DFT results

single-layer CuGaP$_{2}$Se$_{6}$ with the CuInP$_{2}$S$_{6}$ structure, relaxed from a polar start, dipole pointing up | HSE06 on r2SCAN+rVV10 geometries (remark: not checked against measurements; another form is lower than the polar one) | out-of-plane 2D polarisation (positive upwards) 3.18 pC/m | electrostatic potential jump across the slab, top minus bottom vacuum 0.359 V
single-layer CuGaP$_{2}$S$_{6}$ with the CuInP$_{2}$S$_{6}$ structure, relaxed from a polar start, dipole pointing up | PBEsol in Quantum ESPRESSO on VASP's geometries (remark: not checked against measurements; another form is lower than the polar one) | out-of-plane 2D polarisation (positive upwards) 3.85 pC/m